Compound, Symmetry, Case, Functional, Remark, γ (relative to bulk and molecular H2) [J/m²]
(010)-oriented SiGe surface, "Ama2, no. 40", "11.1 Å film, hydrogen-capped", r2SCAN meta-GGA, -, 0.562
(110)-oriented BC8 silicon surface, -, "4.7 Å film, hydrogen-capped", PET-OMat-S (machine-learned potential), -, -0.011
Ge, Ia-3, "(110) surface, 4.9 Å film, hydrogen-capped", DFT (PBEsol), -, 0.372
(10-10)-oriented 4H-silicon carbide surface, -, "10.7 Å film, hydrogen-capped", DFT-LDA, doubtful: it includes the strain energy of another functional's geometry, -0.154